| crystal | case | method | Al 3s contribution to the orbital from which the electron is removed in vertical ionisation [%] | O 2p contribution to the orbital from which the electron is removed in vertical ionisation [%] | Al 3p contribution to the orbital from which the electron is removed in vertical ionisation [%] | hole-orbital weight outside the occupied free-atom shells (vertical ionization) [%] | rms radius of the hole orbital for vertical ionization [angstrom] |
|---|---|---|---|---|---|---|---|
| gaseous Al(OH)2 | name: dihydroxoaluminium | ωB97M-V//ωB97X-D3(BJ) | 52 | 20 | 19 | 7 | 1.7 |